Calculated properties

Crystal, Space group, Functional, Result
rhombohedral Br8Mn3Tl, R-3m, r2SCAN+U+rVV10, computed electronic band gap Eg with SOC included 0.00 eV
orthorhombic Al8Ni3Zn2, Cmmm, r²SCAN, real permittivity ε′ at 633 nm 3.6; imaginary dielectric function ε2(633 nm) 18
monoclinic Mo5Nb5W2, C2/m, r²SCAN, imaginary part of the interband dielectric function at 0.5 eV 61; imaginary part of the interband dielectric function at 0.75 eV 41; imaginary part of the interband dielectric function at 1 eV 36; imaginary part of the interband dielectric function at 1.25 eV 35; imaginary part of the interband dielectric function at 1.5 eV 30; imaginary part of the interband dielectric function at 2 eV 26
triclinic H3O6P2Rb, P-1, r²SCAN, average volume of rubidium atoms by Bader partitioning 27.9 Å^3; average volume of hydrogen atoms by Bader partitioning 1.2 Å^3; average volume of phosphorus atoms by Bader partitioning 5.7 Å^3; average volume of oxygen atoms by Bader partitioning 18.7 Å^3
orthorhombic Ag2Sr3Zn9, Immm, r²SCAN, average volume of strontium atoms by Bader partitioning 18.8 Å^3; average volume of silver atoms by Bader partitioning 22.8 Å^3; average volume of zinc atoms by Bader partitioning 20.1 Å^3
monoclinic Ag6Au2Zn, C2/m, r²SCAN, Ag 4d partial density of states at the Fermi level per eV per Ag atom 0.036; Au 5d partial density of states at the Fermi level per eV per Au atom 0.069; Zn 3d partial density of states at the Fermi level per eV per Zn atom 0.005
hexagonal Ir2LaNi3, P6/mmm, r²SCAN, E_f -0.40 eV atom⁻¹
triclinic Br8Li2NpPb, P-1, r2SCAN+rVV10, hole mass 4° off the c-axis 0.72 m_0; hole mass 12° off [1−10] 2.5 m_0; hole mass 8° off [110] 12 m_0
CsNaSnF6, P312, r²SCAN, r²SCAN bandgap excluding SOC 6.50 eV
tetragonal Au2Ta, I4/mmm, r²SCAN, computed electronic band gap Eg with SOC included 0.00 eV
tetragonal RbCmTe4, P4/nbm, r2SCAN+rVV10, principal component of the electric field gradient at the rubidium site -1.72 ×10²¹ V/m²; Rb-site field-gradient asymmetry parameter 0.00; magnitude of CQ(Rb) 5.56 MHz; max. NQR freq. (Rb) 2.78 MHz; principal component of the electric field gradient at the tellurium site 72.1 ×10²¹ V/m²; Te-site field-gradient asymmetry parameter 0.19
trigonal Co3GaTi2, P-3m1, r²SCAN, E_f -0.47 eV atom⁻¹
monoclinic Cl6Ge2RbTl, C2/c, r2SCAN+rVV10, mean atomic volume 30.1 A^3/atom
monoclinic Ba2S6ScTa, P2_1/c, r²SCAN, C46 -1.3 GPa
hexagonal Br3CoRb, P6_3/mmc, r2SCAN+U+rVV10, computed VBM–CBM gap 2.58 eV
monoclinic Br4I2Tl2U, C2/m, r2SCAN+U, uranium site moment 1.94 μB